Calculated properties

r2SCAN+rVV10 run on substrate-free ZrO2 film with a thickness of 8 cation layers, cut parallel to the (101) plane of the polar Pca21 crystal, c as polar axis, peroxo groups on both surfaces from 3 additional O per 37 Å² on each (remark: not checked against measurements) finished: expansion (+) or contraction (−) of the 7–8 cation layer spacing relative to bulk (numbering starts at the face the polarization points toward) = -2.4 %
r2SCAN+rVV10 run on a free-standing (101) film of 8 cation layers cut from polar orthorhombic (Pca21) Hf0.5Zr0.5O2, polar axis c, Hf and Zr in alternate planes, with 1 × (F⁻ added on the positive face and H⁺ added on the negative face) per 37 Å² cell (remark: not checked against measurements) finished: expansion (+) or contraction (−) of the 7–8 cation layer spacing relative to bulk (numbering starts at the face the polarization points toward) = -10.3 %
r2SCAN+rVV10 run on substrate-free HfO2 film with a thickness of 8 cation layers, cut parallel to the (011) plane of the polar Pca21 crystal, biaxially strained by +3%, bare surfaces, polar axis [001], surface polarity assigned as cut (remark: this method missed its lab check; the film left that phase as it relaxed, and what it became depends on the search) finished: expansion (+) or contraction (−) of the 7–8 cation layer spacing relative to bulk (numbering starts at the face the polarization points toward) = -40.5 %
r2SCAN+rVV10 run on free-standing (0001)-cut membrane of corundum-structured Al2O3 (R-3c) comprising 8 cationic layers, indexed to lattice parameters 4.8, 4.8 and 13.0 Å, both faces N-substituted, each with 1 × (2 N for 3 O) per 20 Å² cell (remark: not checked against measurements; it may have no barrier to the lower form; only metastable) finished: relative change in interlayer spacing from the bulk value for cation layers 7 and 8 (layer 1 at the face with the higher vacuum level) = -25.0 %